Simulation summary

1. dehydrated surface of amorphous SiO2 bearing strained, exposed Si centers and 1.4 free OH groups per square nanometer, reaction C4H9S* → C4H8 + SH* at a full inhibitor layer of butanethiol (bound by BuSH → C4H9S* + H*; 0.7 per nm²), 1.45 nm² cell: transition-state theory on ωB97M-V//r2SCAN+rVV10 (remark: r2SCAN+rVV10 missed its lab check on layers' densities and losses; one patch of a glass that a learned potential made; the slab has a lower form) log10 of the net turnover frequency in s⁻¹ at 150 °C, neglecting competing reactions -15.1, log10 of the net turnover frequency in s⁻¹ at 250 °C, neglecting competing reactions -9.5, log10 of the net turnover frequency in s⁻¹ at 350 °C, neglecting competing reactions -5.7, log10 of the net turnover frequency in s⁻¹ at 450 °C, neglecting competing reactions -2.9